* GaN, Zn-Mn pair (Zn_Ga–Mn_Ga), charge -1, spin 2, about Cs symmetry, nucleus: Ga with 4 N at 1.91 to 1.96 Å, 3.17 Å from the atom with the most spin, mean of 2 alike: HSE06 (remark: the isotropic part lacks core polarization) ⁶⁹Ga A-tensor eigenvalue of least magnitude 23.4 MHz, ⁶⁹Ga A-tensor eigenvalue of intermediate magnitude 24.0 MHz, ⁶⁹Ga principal hyperfine coupling constant (largest in magnitude) 28.3 MHz
* monoclinic Ga₂O₃, Ti-Be pair (Ti_Ga–Be_Ga), charge +1, spin 1/2, on the Ga site with 4 O at a mean 1.84 Å and the Ga site with 6 O at a mean 2.00 Å, about Cs symmetry, nucleus: Ga with 6 O at 1.91 to 2.10 Å, 2.1 Å from the atom with the most spin, mean of 2 alike: HSE06 (remark: the isotropic part lacks core polarization) ⁶⁹Ga A-tensor eigenvalue of least magnitude -46.3 MHz, ⁶⁹Ga A-tensor eigenvalue of intermediate magnitude -46.7 MHz, ⁶⁹Ga principal hyperfine coupling constant (largest in magnitude) -49.0 MHz